VInSe4 (P21/c, #14) by PBEsol → min. Se–1NN distance 2.441 angstrom, longest Se bond length in the first coordination shell 2.906 angstrom
SnTiSr2O6 (I4/m, #87), +1.6% uniaxial strain along [100] by r2SCAN+rVV10 → cell volume per atom 12.6 A^3/atom